First-principles data

Crystal; Case; Theory; Remark; Transition-state energy relative to the gas-phase reactant [eV]
N2H4* dissociation to 2 NH2* on the Mo(321) surface covered with 12.6 NH per nm²; lateral cell area: 1.11 nm²; optB88-vdW//rev-vdW-DF2; "the same calculation in rev-vdW-DF2 missed its lab check on clean surfaces' barriers; the barrier may be too high, as the path starts above the reactants' lowest state; any barrier to entering the layer is left out"; -0.64